[r2SCAN+D3(BJ)] Br3 Si1 in #148 (remark: doubtful: two programs disagree under rev-vdW-DF2): conduction-band effective mass = 1.44 m_0
[DFT-r2SCAN] Al1 O3 Y1 in #62, under biaxial strain of +1% in the (001) plane (remark: doubtful): conduction-band effective mass = 1.81 m_0
[DFT-PBEsol] ZnIn4P4Se in R3m, +2.4% biaxial strain in the (0001) plane, other dimensions held: conduction-band effective mass = 0.03 m_0
[EV93] C1 O2 in #15, pressurized to 3 GPa: conduction-band effective mass = 0.73 m_0
[vdW-DF] Li1 O6 Pb2 Sc1 in #146: conduction-band effective mass = 0.45 m_0
[DFT-PBEsol] Ca2 S3 Se1 Zn2 in #156: conduction-band effective mass = 0.18 m_0
[DFT-r2SCAN] Ag1 K1 O2 in #47, (001)-plane biaxial strain: -3%, cell clamped out of plane: conduction-band effective mass = 0.73 m_0
[r2SCAN+D3(BJ)] C₈H₈BrNO₂ in #4, [100]–[010] shear strain: +2.25% (remark: doubtful): conduction-band effective mass = 4.33 m_0